## Pt (111), bare, reaction Ru(tmm)(CO)3 → C7H5O3Ru* + H* (by C-H scission; Ru(tmm)(CO)3 = tricarbonyl(trimethylenemethane)ruthenium) at a full inhibitor layer of pyridine (bound by pyridine → C5H4N* + ½ H2; 4.2 per nm²), less one molecule per cell,, A = 1.67 nm² per cell
rev-vdW-DF2//r2SCAN+rVV10 results
remark: not checked against measurements; the inhibitors move aside, over an unknown barrier
reaction energy before product desorption, relative to the separated reactants: -1.03 eV

## Si0.5Ge0.5(100) surface in which each Si–Ge dimer has OH on Si and H on Ge, with the OH alternating between the two sides of the row, tricarbonyl(trimethylenemethane)ruthenium adsorbed, A = 1.22 nm² per cell
r2SCAN+rVV10 results
remark: one random arrangement of the alloy
d(O_ads–H_surf), shortest: 2.14 Å

## amorphous Si3N4 with 4.3 NH2 and 4.3 NH per nm², bis(hexafluoroacetylacetonato)copper adsorbed, 2.33 nm² cell, gas at 10 Pa
transition-state theory on r2SCAN+rVV10 results
remark: not checked against measurements; a lower, reacted state exists; one patch of a glass that a learned potential made; the slab has a lower form
log10 θ_mol,eq (fractional, non-reactive) at 250 °C: -0.1

## hydroxylated (-111) surface of monoclinic HfO2 with terminal and bridging OH coverages of 2.3 and 2.3 nm⁻², respectively, full inhibitor layer of butanethiol (bound by BuSH + OH* → C4H9S* + H2O), in-plane cell area 1.31 nm², areal density of 3.8 molecules/nm²
ωB97M-V//r2SCAN+rVV10 results
remark: r2SCAN+rVV10 missed its lab check on layers' densities and losses; the full layer is unfavourable at 200 °C and 100 Pa
total reaction energy of the layer divided by its number of molecules: -0.24 eV

## amorphous MoO3 with 4.1 OH per nm² (a model of molybdenum's native oxide), carrying the product of O-H* + MoF6 → O-MoF5* + HF, reaction MoF5* + H2 → MoHF4* + HF, 1.46 nm² cell, gas at 10 Pa
transition-state theory on HSE06-D3(BJ)//r2SCAN+rVV10 results
remark: not checked against measurements; from a constrained structure, not a true saddle; one patch of a glass that a learned potential made; the precursor's own reaction is doubtful; with estimated vibrations
Arrhenius activation energy for reaction from the adsorbed state (250 °C): 1.53 eV
log10 of the surface reaction rate constant relative to the adsorbed state, k in s⁻¹, T = 250 °C: -3.3
log10 of the probability of reaction per gas-surface collision at 250 °C: -15.9

## a-Al2O3 slab with 7.2 surface OH per nm², reaction O-H* + GaCl3 → O-GaCl2* + HCl at a full inhibitor layer of aniline (bound by aniline + OH* → C6H6N* + H2O; 4.5 per nm²), A = 1.11 nm² per cell
ωB97M-V//r2SCAN+rVV10 results
remark: not checked against measurements; one patch of a glass that a learned potential made; the slab has a lower form
reaction energy before product desorption, relative to the separated reactants: -0.27 eV
net reaction energy with reactants and products at infinite separation: -0.72 eV

## bare Cu(111), RuO4 adsorbed on a full inhibitor layer of thiophene (bound by thiophene → C4H3S* + ½ H2; 4.7 per nm²), less one molecule per cell,, 1.48 nm² cell
rev-vdW-DF2//r2SCAN+rVV10 results
remark: not checked against measurements
molecular adsorption energy (negative if bound): -2.60 eV

## hydroxylated m-ZrO2(-111) surface (4.5 bridging OH/nm²), reaction [C6H5N]H* + Zr(NMe2)4 → [C6H5N]Zr(NMe2)3* + HNMe2 (Zr(NMe2)4 = tetrakis(dimethylamido)zirconium) at a full inhibitor layer of aniline (bound by aniline + OH* → C6H6N* + H2O; 2.3 per nm²), less one molecule per cell,, A = 1.33 nm² per cell
r2SCAN+rVV10 results
shorter of the two H-N distances involved in the reaction at the transition state: 1.27 Å
max of the two reacting H-N distances at the TS: 1.37 Å
shorter of the two Zr-N distances involved in the reaction at the transition state: 2.33 Å
max of the two reacting Zr-N distances at the TS: 2.40 Å

## methylated amorphous SiO2 (a model of SiOCH), with 2.8 Si-CH3 and 1.4 OH per nm², carrying the product of O-H* + CoCp2 → O-Co(C5H5)* + CpH, reaction Co(C5H5)* + H2 → CoH* + CpH, 1.45 nm² cell, gas at 10 Pa
transition-state theory on r2SCAN+rVV10 results
remark: not checked against measurements; one patch of a glass that a learned potential made; the precursor's own reaction is doubtful; the slab may have a lower form
Arrhenius activation energy for desorption of the gaseous product at 250 °C: 1.72 eV
log10 of the frequency factor for desorption of the gaseous product in s⁻¹ at 250 °C: 18.2
common logarithm of k_des in s⁻¹ for the volatile product at 250 °C: 1.7

## W (110), bare, reaction MoOF4 → MoF4* + O* at a full inhibitor layer of aniline (bound by aniline → C6H6N* + ½ H2; 2.7 per nm²), less one molecule per cell,, A = 1.48 nm² per cell
r2SCAN+rVV10 results
remark: not checked against measurements
reaction energy before product desorption, relative to the separated reactants: -4.78 eV

## bare TiN(100), reaction [C4H9S]* + Mo(CO)6 → [C4H9S]Mo(CO)5* + CO at a full inhibitor layer of butanethiol (bound by BuSH → C4H9S* + ½ H2; 5.6 per nm²), less one molecule per cell,, 1.78 nm² cell
optB88-vdW//r2SCAN+rVV10 results
remark: not checked against measurements; the reference layer relaxed to a lower form
reaction energy before product desorption, relative to the separated reactants: 1.25 eV
net reaction energy with reactants and products at infinite separation: 0.98 eV

## uncovered cubic TaN(100) in a distorted form, reaction [C2H5O]* + Hf(NMe2)4 → NMe2* + [C2H5O]Hf(NMe2)3 (Hf(NMe2)4 = tetrakis(dimethylamido)hafnium) at a full inhibitor layer of ethanol (bound by EtOH → C2H5O* + ½ H2; 7.8 per nm²), less one molecule per cell,, A = 1.54 nm² per cell
optB88-vdW//r2SCAN+rVV10 results
remark: not checked against measurements; a structure isn't fully relaxed; from a constrained structure, not a true saddle; its electronic state is in doubt; the ideal slab's distortion is peculiar to this cell
transition-state energy relative to the separated reactants: 4.18 eV
activation barrier relative to the adsorbed state: 5.07 eV

## Mo (110), bare, reaction C2H5* → C2H4 + H* at a full inhibitor layer of iodoethane (bound by EtI → C2H5* + I*; 2.6 per nm²), A = 1.54 nm² per cell
transition-state theory on rev-vdW-DF2//r2SCAN+rVV10 results
remark: r2SCAN+rVV10 missed its lab check on layers' densities and losses; the loss may only thin the layer
log10 of the net rate per site in s⁻¹ at 150 °C, ignoring competing reactions: 5.0
log10 of the net rate per site in s⁻¹ at 250 °C, ignoring competing reactions: 7.3
log10 of the net rate per site in s⁻¹ at 350 °C, ignoring competing reactions: 8.8
log10 of the net rate per site in s⁻¹ at 450 °C, ignoring competing reactions: 9.9

## bare Ru(0001) vs. a-Ta2O5 (4.7 OH/nm²), initial uptake of (2,4-dimethylpentadienyl)(ethylcyclopentadienyl)ruthenium with no inhibitor, at 10 Pa precursor
transition-state theory on optB88-vdW//r2SCAN+rVV10 (no better than guessing on published processes) results
remark: r2SCAN+rVV10 missed its lab check on sticking probabilities; first steps on ideal surfaces, not a film's selectivity; one patch of a glass that a learned potential made; the limits are for a further step that takes 1 s or no time; the slab has a lower form; this approach missed its lab check on selectivity; uptake on Ru(0001) may be too high; uptake on Ta2O5 may be too low
upper end of the range of log10(rate on Ru(0001) / rate on Ta2O5) for uptake at 150 °C: 5.6

## bare Mo(110) versus β-Si3N4(0001) with 6.0 Si-H and 6.0 NH per nm², initial uptake of MoCl5 with no inhibitor, at 10 Pa precursor
transition-state theory on optB88-vdW//r2SCAN+rVV10 (no better than guessing on published processes) results
remark: r2SCAN+rVV10 missed its lab check on sticking probabilities; first steps on ideal surfaces, not a film's selectivity; this approach missed its lab check on selectivity; uptake on H-terminated Si3N4 is rough; uptake on Mo(110) may be too high
decadic logarithm of the precursor uptake rate on Mo(110) divided by that on H-terminated Si3N4 at 250 °C: 9.6
decadic logarithm of the precursor uptake rate on Mo(110) divided by that on H-terminated Si3N4 at 400 °C: 8.4
decadic logarithm of the precursor uptake rate on Mo(110) divided by that on H-terminated Si3N4 at 550 °C: 7.6

## hydroxylated rutile SnO2(110) (4.7 terminal and 4.7 bridging OH per nm²), reaction O-H* + MoO2Cl2 → O-MoO2Cl* + HCl at a full inhibitor layer of (dimethylamino)trimethylsilane (bound by SiMe3(NMe2) + H* → SiC3H9* + C2H7N; 2.3 per nm²), A = 1.29 nm² per cell
optB88-vdW//r2SCAN+rVV10 results
remark: not checked against measurements; from a constrained structure, not a true saddle; sensitive to the slab's thickness; the products lie above the transition state
transition-state energy relative to the separated reactants: 0.41 eV
increase in TS energy caused by the inhibitor, relative to the uninhibited surface, each at its best site: 0.55 eV